{"formula": "amorphous multicomponent oxide with In, Ga and Zn cations in a mole ratio of 5:1:3", "case": "Zn atom (bonded to 4 O; 2.87 Å from the defect) at interstitial H (charge +1; as a hydroxyl; nearest metals In at 2.5 Å, Ga at 2.5 Å, Zn at 2.9 Å, In at 2.9 Å and In at 3.1 Å)", "xc": "HSE06 on r2SCAN geometries", "remark": "such values missed their lab check; a learned potential made the glass; includes a lasting rearrangement of the glass", "⁶⁷Zn C_Q [MHz]": -29.4}
{"formula": "Ca on Ga's site near the interface of Al2O3 on GaN(0001)", "case": "3.3 Å into the GaN from interface 1, the Ga face, (0001), of GaN against Al2O3", "xc": "DFT-HSE06", "remark": "one site in one model; involves a charge at which the stack's own anions bond to each other; this method missed its lab check", "ε(+1/-1) − E_VBM, GaN [eV]": 0.78}
{"formula": "amorphous indium-gallium oxide (1:1 In:Ga)", "case": "O atom (bonded to 4 In; to 2 In and 1 Ga without the defect; 3.09 Å from the defect) at an O vacancy holding one H (charge -1; as H on metal; the missing O was bonded to 1 In and 2 Ga; nearest metals Ga at 2.0 Å, Ga at 2.2 Å, In at 2.3 Å, In at 2.8 Å and In at 3.5 Å)", "xc": "HSE06 on r2SCAN geometries", "remark": "such values missed their lab check; a learned potential made the glass; metals trap two of the electrons, and in HSE06 such forms are almost never as stable as charge +1; includes a lasting rearrangement of the glass", "C_Q (e²qQ/h) of ¹⁷O [MHz]": -2.95}
{"formula": "a-Al₂O₃ (7.2 OH/nm²)", "case": "C atom (in a molecule with no bond to the surface; bonded to 3 H and C; one of 4 alike) of intact adsorbed SiH3(NiPr2), at a coverage of 0.90/nm²", "xc": "r2SCAN ΔSCF on r2SCAN+rVV10 geometries", "remark": "not checked against measurements; one small patch, and a learned potential made the glass; the surface is metastable, as it has a lower form", "ΔE_B(C 1s) relative to C coordinated by 3 H and one C in SiH₃(NiPr₂) gas [eV]": -0.22, "initial-state contribution to the C 1s core-level shift relative to C bonded to 3 H and C in gas-phase SiH₃(NiPr₂) [eV]": 0.45, "final-state contribution to the C 1s core-level shift relative to C bonded to 3 H and C in gas-phase SiH₃(NiPr₂) [eV]": -0.67}
{"formula": "amorphous multicomponent oxide with In, Ga and Zn cations in a mole ratio of 1:2:1", "case": "O atom (of those within 4 Å) whose 1s level changes most at an O vacancy holding one H (charge -1; with two electrons trapped on metals)", "xc": "LAK on r2SCAN geometries", "remark": "such values missed their lab check; a learned potential made the glass; some sites may ionize in a larger cell; some sites aren't minima in HSE06; some sites include a lasting rearrangement of the glass; most sites are probably less stable than at charge +1", "mean abs(C_Q) of ¹⁷O over 4 sites coordinated by 1 In, 1 Ga and 1 Zn [MHz]": 3.62}
{"formula": "amorphous gallium-zinc oxide (1:5 Ga:Zn)", "case": "Ga atom (bonded to 4 O; 3.77 Å from the defect) at interstitial H (charge -1; as H on metal; nearest metals Zn at 1.5 Å, Zn at 2.0 Å, Zn at 2.7 Å, Zn at 2.8 Å and Zn at 3.0 Å)", "xc": "DFT-r2SCAN", "remark": "such values missed their lab check; a learned potential made the glass; usually not the lowest form at this charge", "C_Q(⁷¹Ga) [MHz]": 11.7, "electric field gradient asymmetry parameter": 0.34}
{"formula": "ordered Hf₀.₅Zr₀.₅O₂", "sg": "No. 7", "case": "(N_O + Al_Hf) complex, polar orthorhombic phase, Hf and Zr in alternate (001) planes, charge -1, spin 1/2, on the O site with 2 Hf and 1 Zr at a mean 2.11 Å, about C1 symmetry, nucleus: O with 2 Hf at 2.02 to 2.16 Å and 1 Zr at 2.16 Å, 2.69 Å from the atom with the most spin", "xc": "DFT-HSE06", "remark": "this charge is never the stable one", "isotropic ¹⁷O hyperfine constant A_iso [MHz]": -15.2, "uniaxial hyperfine constant b of the oxygen-17 nucleus (A∥ = a + 2b) [MHz]": -7.21, "nuclear quadrupole coupling constant of ¹⁷O [MHz]": 1.57, "asymmetry parameter η": 0.55, "site spin magnetisation (Voronoi-cell integration) [electrons]": 0.042, "PAW-sphere s spin population of the atom [electrons]": 0.002}
{"formula": "N(Si)2 dangling-bond defect near the Si(001)/Si₂N₂O interface", "case": "4.7 Å into the amorphous Si2N2O from interface 2, total charge 0, reaction: N• + H2 → N-H + H", "xc": "HISS + transition-state theory with a kT/h prefactor", "remark": "one path at one site in one model; the released atom ends up bonded, not free; r2SCAN's zero-point terms may not suit the hybrids; not checked against measurements", "common logarithm of the zero-point-corrected back-reaction rate in s⁻¹ at 125 °C": 0.8, "common logarithm of the zero-point-corrected back-reaction rate in s⁻¹ at 400 °C": 6.0}
{"formula": "GaN", "case": "(S_N + Mn_Ga) complex, total spin moment of 3 μB in the +2 charge state and 4 μB in the +1 charge state", "xc": "HISS", "remark": "the pair isn't bound at some charges; such values missed their lab check", "classical (Franck-Condon) emission energy for radiative electron capture at charge +2 [eV]": 3.16, "E_opt (vertical), hole photoionization to the valence band from charge +2 [eV]": 0.90}
{"formula": "Te-doped AlN (P63mc, 6.25% of N sites substituted, 3.0×10²¹ cm⁻³)", "case": "periodic charge-neutral doping, pristine r2SCAN lattice constants, SOC not included", "xc": "DFT-r2SCAN", "remark": "not checked against measurements; the structure may be peculiar to so small a cell", "computed centroid of the minority-spin Te p-derived in-gap level, measured from the valence band maximum [eV]": 0.88, "computed bottom of the Te p in-gap level in the minority-spin channel, referenced to the valence band maximum [eV]": 0.56, "computed upper edge of the minority-spin tellurium p level in the band gap above the valence-band maximum [eV]": 1.37, "filling fraction of the minority-spin Te p state in the bandgap [%]": 100, "Te character of the minority-spin Te p level in the band gap [%]": 47}
{"formula": "am-SiO₂ with a surface F concentration of 4.1 at./nm²", "case": "surface Si atom (bonded to F and 3 O, and to N of the adsorbate; 1.4 Å below the adsorbate-free surface's top heavy atom) beside intact adsorbed 1,2,4-triazole, at a coverage of 0.69/nm²", "xc": "r2SCAN+rVV10", "remark": "one small patch, and a learned potential made the glass; the surface is metastable, as it has a lower form", "silicon–fluorine bond length [Å]": 1.60, "shortest Si–O bond [Å]": 1.66, "max. Si-O bond distance [Å]": 1.68, "Si–N bond length to the adsorbate [Å]": 2.03}
{"formula": "Ar interface diffusion at the Ru(0001) ∥ TiN(111) CSL interface (Ti termination)", "case": "lattices matched 16:13 by surface cells, in-plane rotation 13.9°, TiN lattice strained to fit by 0.3% and 0.3%", "xc": "DFT-PBEsol", "remark": "the same calculation in r2SCAN missed its lab check; an idealized interface", "energy of substitutional Ar above the most favourable Ar configuration there [eV]": 0.00, "energy of the Ar_Ru–V_Ru pair relative to the most stable Ar state there [eV]": 0.03}
{"formula": "clean (110) surface of molybdenum", "case": "band of the rock of CH3 bonded to Pt (the lower in wavenumber of 2 such; one mode per cell) at the reacting site after the step Pt(MeCp)Me3 → Pt(MeCp)Me2* + Me*, lateral cell size 1.1 nm²", "xc": "DFT-PBEsol", "remark": "not checked against measurements; other bonds also changed, which the equation doesn't show; the product may have lower forms", "IR band intensity per simulation cell (electric field along the surface normal) [km/mol]": 0.3}
{"formula": "elementary step HCOOH* → HCO* + OH* on the Ru(0001) surface precovered by cyclohexa-1,3-diene (1.9 per nm²)", "case": "1.59 nm² cell, chd: 1,3-cyclohexadiene", "xc": "optB88-vdW//rev-vdW-DF2", "remark": "the same calculation in rev-vdW-DF2 missed its lab check on clean surfaces' barriers", "activation barrier relative to the adsorbed reactant [eV]": 0.26}
{"formula": "GaAs", "case": "Ag_Ga defect, charge -1, spin 1/2, about C1 symmetry, nucleus: Ga with 4 As at 2.43 to 2.47 Å, 2.43 Å from the atom with the most spin", "xc": "r2SCAN on HSE06 geometries", "remark": "sensitive to the k-mesh", "site spin magnetisation (Voronoi-cell integration) [electrons]": 0.008}
{"formula": "β-Ga2O3", "sg": "C2/m", "case": "Ge on Ga's site next to Mg on Ga's site, charge +1, spin 1/2, on the Ga site with 4 O at a mean 1.84 Å and the Ga site with 6 O at a mean 2.00 Å, about C1 symmetry, nucleus: Ga with 4 O at 1.82 to 1.91 Å, 3.27 Å from the atom with the most spin", "xc": "DFT-HSE06", "site spin magnetisation (Voronoi-cell integration) [electrons]": -0.004, "PAW-sphere s spin population of the atom [electrons]": -0.002, "PAW-sphere p spin population of the atom [electrons]": -0.004, "d-projected spin magnetization within the atom's PAW sphere [electrons]": 0.002}